Q: What does DFT (PBEsol) give for the (10-10) surface of Hf3Ti3Ge2Si (space group P-62m) (6.0 Å film)?
A: The surface energy is 2.46 J/m2.

Q: What does r2SCAN meta-GGA give for a (0 1 0)-oriented surface of monoclinic CdCu₂GeSeTe₃ (space group Cm, no. 8) (12.8 Å film)?
A: The surface energy is 0.50 J/m2.

Q: What does HSE06 hybrid DFT give for a (1 0 1)-oriented surface of tetragonal CuNi₅ (space group P4/mmm, no. 123) (7.2 Å film) (remark: doubtful: it includes the strain energy of another functional's geometry)?
A: The surface energy is 1.32 J/m2.

Q: What does DFT (PBEsol) give for a (1 0 0)-oriented surface of orthorhombic CuNi (space group Pnma, no. 62) (3.5 Å film)?
A: The surface energy is 2.22 J/m2.

Task: estimate the HSE12 result for the (11-20) surface of RuRh2Pd (space group R-3m) (5.4 Å film) (remark: doubtful: it includes the strain energy of another functional's geometry).
Answer: surface energy 2.51 J/m2

Task: estimate the DFT (PBEsol) result for a (1 0 0)-oriented surface of tetragonal RuHf₂Si₂ (space group P4/mbm, no. 127) (9.4 Å film).
Answer: surface energy 2.52 J/m2

Task: estimate the HSE06 hybrid DFT result for a (0 1 0)-oriented surface of tetragonal NbTa₄Ge₃ (space group I4/mcm, no. 140) (10.1 Å film) (remark: doubtful: it includes the strain energy of another functional's geometry).
Answer: surface energy 2.70 J/m2

As measured, TiO2 (rutile, P42/mnm) has a mean surface energy of 2.2 J/m² (calorimetry).
Q: What does DFT (PBEsol) give for a (1 1 0)-oriented surface of titania-II (3.5 Å film)?
A: The surface energy is 0.70 J/m2.

Q: What does r2SCAN meta-GGA give for a (112̄0)-oriented surface of trigonal Rh₃Mn₂Ge (space group P3̄m1, no. 164) (4.2 Å film)?
A: The surface energy is 1.86 J/m2.

Task: estimate the r2SCAN meta-GGA result for a (1 1 0)-oriented surface of rutile-type ruthenium oxide (6.3 Å film).
Answer: surface energy 1.43 J/m2

Task: estimate the SevenNet-0 (machine-learned potential) result for the (100) surface of Sc4GeS3 (space group I4/mmm) (13.1 Å film).
Answer: surface energy 0.50 J/m2

Q: What does MACE-MPA-0+D3(BJ) (machine-learned potential) give for the (11-20) surface of InAl3P2As2 (space group R3m) (4.0 Å film)?
A: The surface energy is 0.80 J/m2.